First-principles data

At the CCSD(T)//ωB97X-D3(BJ) level, the gas-phase ion-pair formation e⁻ + AsMe2(SMe) → AsMe2⁺ + SMe⁻ + e⁻ (remark: not checked against measurements) shows an Eth (thermochemical, 0 K) of 8.67 eV.